{"formula": "wurtzite AlN", "sg": "P63mc", "case": "Hg on Al's site, charge -1, atom: Al with 4 N at 1.83 to 1.91 Å, 3.1 Å from the defect", "xc": "r²SCAN", "Bader charge of Al (ground state) [e]": 2.40, "change in the Bader charge of Al (from the perfect crystal) [e]": 0.00}
{"formula": "Ta5N6", "sg": "P63/mcm", "case": "Al on Ta's site, the lowest of the inequivalent sites", "xc": "r²SCAN", "Bader charge of Al [e]": 2.55, "magnetic moment of Al [μB]": 0.0, "relaxation volume [Å³]": -4.1, "shortest Al-N distance [Å]": 2.05}
{"formula": "dimerized (100) surface of Si0.5Ge0.5 with (2×1) periodicity and one hydrogen atom adsorbed on each dimer atom", "case": "Al atom (in C5H13AlO; bonded to O and 2 C, and to Ge of the surface) of reacted AlMe2(OiPr) (inserted into a surface Ge-Si bond), areal coverage of 0.82 per square nanometer", "xc": "r2SCAN on r2SCAN+rVV10 geometries", "remark": "one random arrangement of the alloy; other products may be lower", "Bader charge of Al (ground state) [e]": 2.24, "Bader charge of Al (with the core hole, counting its charge) [e]": 1.88, "adsorbate's gain of Bader electrons with the core hole (which overstates the charge transfer)": 0.81}
{"formula": "bare (0001) surface of α-Al2O3", "case": "surface Al atom (bonded to 3 O, and to O of the adsorbate; 0.3 Å above the adsorbate-free surface's top heavy atom) beside intact adsorbed HCOOH, areal coverage of 0.73 per square nanometer", "xc": "r2SCAN on r2SCAN+rVV10 geometries", "remark": "at best metastable, as a reacted form is lower", "Bader charge of Al (ground state) [e]": 2.48, "Bader charge of Al (with the core hole, counting its charge) [e]": 2.98}
{"formula": "one Al atom on free-standing pristine monolayer 1H-MoSe2", "case": "where it lands", "xc": "r2SCAN+rVV10", "Bader charge of Al [e]": 0.93, "shortest Al-Se distance [Å]": 2.67}
{"formula": "Ir", "sg": "Fm-3m, #225", "case": "Al on a lattice site, 108 atoms in the defect-free supercell", "xc": "r²SCAN", "Bader charge of Al [e]": 2.24, "shortest Al-Ir distance [Å]": 2.71, "displacement of Al off the lattice site [Å]": 0.00, "coordination number of Al": 12, "relaxation volume [Å³]": -0.8, "isotropic value of the elastic dipole tensor [eV]": -2.0}
{"formula": "amorphous SiO2 with 4.1 Si-CH3 per nm²", "case": "Al atom (bonded to O and 2 C, and to O of the surface) of intact adsorbed AlMe2(OiPr), coverage 0.69 per nm²", "xc": "r2SCAN on r2SCAN+rVV10 geometries", "remark": "one small patch, and a learned potential made the glass", "Bader charge of Al (ground state) [e]": 2.35, "Bader charge of Al (with the core hole, counting its charge) [e]": 2.56, "adsorbate's gain of Bader electrons with the core hole (which overstates the charge transfer)": 0.19}
{"formula": "interstitial Al in amorphous NbN", "case": "relaxed from the largest voids, site-averaged", "xc": "r²SCAN", "remark": "a learned potential made the glass", "Bader charge of Al (at the easiest hop's saddle) [e]": 1.87, "Bader volume of Al (at the easiest hop's saddle) [Å³]": 7.2, "magnetic moment of Al (at the easiest hop's saddle) [μB]": 0.0, "distance from Al to its nearest atom (at the easiest hop's saddle) [Å]": 1.90}
{"formula": "interstitial Al in a-C:H (36 at.% H)", "case": "for q = +1, averaged over cells with only the lowest-energy site of each counted", "xc": "r²SCAN", "remark": "the glass is a bond-switching model; charge or spin leaves the guest in some cells", "Bader charge of Al [e]": 1.75, "net spin moment [μB]": 0}
{"formula": "interstitial Al in amorphous Ni50Zr50", "case": "relaxed from the largest voids, site-averaged", "xc": "r²SCAN", "remark": "a learned potential made the glass", "Bader charge of Al (at the easiest hop's saddle) [e]": 0.49, "Bader volume of Al (at the easiest hop's saddle) [Å³]": 14.0, "magnetic moment of Al (at the easiest hop's saddle) [μB]": 0.0, "distance from Al to its nearest atom (at the easiest hop's saddle) [Å]": 2.38}
{"formula": "bixbyite In2O3", "case": "C-Al pair (C_{O}–Al_{In}), charge +2, on the In site with 6 O at 2.13 to 2.23 Å, atom: Al with 3 O at 1.77 to 1.78 Å, 1 C at 1.91 Å and 2 In at 2.85 to 2.87 Å, part of the defect", "xc": "r²SCAN", "Bader charge of Al (ground state) [e]": 2.41}
{"formula": "bare NiAl(110) surface", "case": "surface Al atom (bonded to 6 Ni and 4 Al, and to F of the adsorbate; 0.1 Å above the adsorbate-free surface's top heavy atom) beside intact adsorbed TiF4, areal coverage of 1.08 per square nanometer", "xc": "r2SCAN on r2SCAN+rVV10 geometries", "Bader charge of Al (ground state) [e]": 1.77, "Bader charge of Al (with the core hole, counting its charge) [e]": 0.39}
{"formula": "bare RuAl(110) surface", "case": "surface Al atom (bonded to 6 Ru and 4 Al, and to Cl of the adsorbate; 0.1 Å below the adsorbate-free surface's top heavy atom; one of 2 alike) beside reacted InCl3 (split into ClIn (on Ru) and 2 × Cl (on Al and Ru)), areal coverage of 1.00 per square nanometer", "xc": "r2SCAN on r2SCAN+rVV10 geometries", "remark": "other products may be lower", "Bader charge of Al (ground state) [e]": 1.94, "Bader charge of Al (with the core hole, counting its charge) [e]": 0.62}
{"formula": "gaseous trimethylaluminium dimer (Al2Me6)", "case": "Al atom (bonded to 4 C; one of 2 alike), isolated molecule", "xc": "r2SCAN on r2SCAN+rVV10 geometries", "Bader charge of Al (ground state) [e]": 2.29, "Bader charge of Al (with the core hole, counting its charge) [e]": 2.27}
{"formula": "isolated Al atom on substrate-free 1T-SnS2 single layer with a cross-layer S vacancy pair on nearest-neighbour top and bottom sites", "case": "at its landing site", "xc": "r2SCAN+rVV10", "Bader charge of Al [e]": 2.15, "shortest Al-S distance [Å]": 2.18, "shortest Al-Sn distance [Å]": 2.65}
{"formula": "interstitial Al in amorphous MgSiO3", "case": "for q = +3, averaged over cells with only the lowest-energy site of each counted", "xc": "r²SCAN", "remark": "a learned potential made the glass", "Bader charge of Al [e]": 2.59, "net spin moment [μB]": 0}
{"formula": "MoP", "sg": "P-6m2, #187", "case": "Al-on-P substitution", "xc": "r²SCAN", "Bader charge of Al [e]": 1.59, "magnetic moment of Al [μB]": 0.0, "relaxation volume [Å³]": 3.0, "shortest Al-Mo distance [Å]": 2.53, "shortest Al-P distance [Å]": 3.14}
{"formula": "Nb", "sg": "Im-3m, #229", "case": "Al on a lattice site", "xc": "r²SCAN", "Bader charge of Al [e]": -0.29, "magnetic moment of Al [μB]": 0.0, "relaxation volume [Å³]": -2.4, "shortest Al-Nb distance [Å]": 2.88}
{"formula": "single Al atom on freestanding 1H-WSe2 monolayer with one Se vacancy in the top Se layer", "case": "adsorption site on approach from below", "xc": "r2SCAN+rVV10", "Bader charge of Al [e]": 0.91, "Hirshfeld moment of Al [μB]": 0.00, "net spin moment [μB]": 1, "shortest Al-Se distance [Å]": 2.65}
{"formula": "TaN(001)/a-Al2O3/TaN(001) (+4.8 O/nm²)", "case": "Al atom (bonded to 5 O at 1.78 to 1.95 Å; 3.3 Å into the amorphous Al2O3 from the electrode's outer plane) in a stack", "xc": "r²SCAN", "remark": "one small model of the interface; the stack has a lower, rebuilt form", "Bader charge of Al (ground state) [e]": 2.60, "gain of electrons on the atom with a core hole (in the bands within about 1 eV of the Fermi level)": 0.00}
{"formula": "Pt(111)/a-Al2O3/Pt(111)", "case": "Al atom (bonded to 5 O at 1.81 to 2.02 Å; 3.9 Å into the amorphous Al2O3 from the electrode's outer plane) in a stack", "xc": "r²SCAN", "remark": "one small model of the interface", "Bader charge of Al (ground state) [e]": 2.59, "gain of electrons on the atom with a core hole (in the bands within about 1 eV of the Fermi level)": 0.00}
{"formula": "single Al atom on freestanding 1H-MoTe2 monolayer with one Te vacancy in the top Te layer", "case": "adsorption site on approach from below", "xc": "r2SCAN+rVV10", "Bader charge of Al [e]": 0.75, "Hirshfeld moment of Al [μB]": 0.00, "net spin moment [μB]": 1, "shortest Al-Te distance [Å]": 2.86}
{"formula": "PtAl2", "sg": "Fm-3m, #225", "case": "CaF2-type", "xc": "r²SCAN", "Bader charge of Al (on the site beside 4 Pt and 6 Al) [e]": 1.93, "Bader charge of Pt (on the site beside 8 Al) [e]": -3.86}
{"formula": "C", "sg": "Fd-3m, #227", "case": "aluminum replacing carbon at the intrinsic stacking fault on the (111) plane, charge state -1", "xc": "r2SCAN (VASP)", "Bader charge of Al (on the site nearest the fault plane) [e]": 2.3, "shortest Al-C distance (on the site nearest the fault plane) [Å]": 1.780, "displacement of Al off its site (on the site nearest the fault plane) [Å]": 0.01, "Bader charge of Al (far from the fault) [e]": 2.3, "shortest Al-C distance (far from the fault) [Å]": 1.770, "displacement of Al off its site (far from the fault) [Å]": 0.00}
{"formula": "bare Al(111)", "case": "surface Al atom (bonded to 6 Al, and to Mo of the adsorbate; 0.4 Å above the adsorbate-free surface's top heavy atom) beside reacted MoO2Cl2 (split into ClMo (on Al), 2 × O (on Al) and Cl (on Al)), coverage 0.91 per nm²", "xc": "r2SCAN on r2SCAN+rVV10 geometries", "remark": "other products may be lower", "Bader charge of Al (ground state) [e]": 0.68, "Bader charge of Al (with the core hole, counting its charge) [e]": -0.70}
{"formula": "SiC", "sg": "F-43m, #216", "case": "aluminum replacing silicon at the intrinsic stacking fault on the (111) plane, charge state -1", "xc": "r2SCAN (VASP)", "Bader charge of Al (on the site nearest the fault plane) [e]": 2.3, "shortest Al-C distance (on the site nearest the fault plane) [Å]": 1.976, "displacement of Al off its site (on the site nearest the fault plane) [Å]": 0.01, "Bader charge of Al (far from the fault) [e]": 2.3, "shortest Al-C distance (far from the fault) [Å]": 1.972, "displacement of Al off its site (far from the fault) [Å]": 0.00}
{"formula": "one Al atom on free-standing monolayer 1T-PtS2 with one S vacancy in the upper face", "case": "where it lands from above", "xc": "r2SCAN+rVV10", "Bader charge of Al [e]": 2.02, "Hirshfeld moment of Al [μB]": 0.03, "net spin moment [μB]": 1, "shortest Al-Pt distance [Å]": 2.30}
{"formula": "ZrN", "sg": "Fm-3m, #225", "case": "vacancy-mediated Al diffusion, substituting for Zr, as a complex with a vacant Zr site", "xc": "r²SCAN", "Bader charge of Al (in the lowest state) [e]": 2.51, "magnetic moment of Al (in the lowest state) [μB]": 0.0, "relaxation volume (in the lowest state) [Å³]": -8.8, "shortest Al-N distance (in the lowest state) [Å]": 2.00}
{"formula": "TiSi2", "sg": "Fddd", "case": "Al migration by the vacancy mechanism, on Si's site, paired with a vacancy of Si, axes a < b < c", "xc": "r²SCAN", "Bader charge of Al (at the transition state) [e]": 0.98, "magnetic moment of Al (at the transition state) [μB]": 0.0, "relaxation volume (at the transition state) [Å³]": 5.2, "shortest Al-Si distance (at the transition state) [Å]": 2.55, "shortest Al-Ti distance (at the transition state) [Å]": 2.61}
{"formula": "Ta4N5", "sg": "I4/m, #87", "case": "Al-on-N substitution, most stable of the symmetry-inequivalent sites", "xc": "r²SCAN", "Bader charge of Al [e]": 2.21, "magnetic moment of Al [μB]": 0.0, "relaxation volume [Å³]": 1.5, "shortest Al-N distance [Å]": 2.03}
{"formula": "interstitial Al in amorphous Mo2C", "case": "relaxed from the largest voids, site-averaged", "xc": "r²SCAN", "remark": "a learned potential made the glass", "Bader charge of Al (at rest) [e]": 1.76, "Bader volume of Al (at rest) [Å³]": 6.0, "magnetic moment of Al (at rest) [μB]": 0.0, "distance from Al to its nearest atom (at rest) [Å]": 2.12}
{"formula": "GaSb", "sg": "F-43m, #216", "case": "aluminum replacing gallium at the intrinsic stacking fault on the (111) plane, charge state 0", "xc": "r²SCAN", "Bader charge of Al (on the site nearest the fault plane) [e]": 1.82, "distance from Al to its nearest atom (on the site nearest the fault plane) [Å]": 2.671, "Bader charge of Al (far from the fault) [e]": 1.82, "distance from Al to its nearest atom (far from the fault) [Å]": 2.668, "relaxation volume (far from the fault) [Å³]": 1.4}